{"formula": "reaction Ru(C2H5)Cp(CO)2* + O* → Ru(C2H5)Cp(CO)* + CO2* on Ru(0001)", "xc": "rev-vdW-DF2", "remark": "the saddle is only one stage's, and another may be higher; DFT didn't follow the whole path", "Ru-C distance in the transition state (breaking bond) [Å]": 2.02, "C-O distance in the transition state (forming bond) [Å]": 1.69, "magnitude of the transition state's imaginary frequency (rigid slab) [cm-1]": 450, "net Bader charge on the adsorbate in the transition state [e]": -1.34, "zero-point correction to the forward barrier [eV]": -0.01}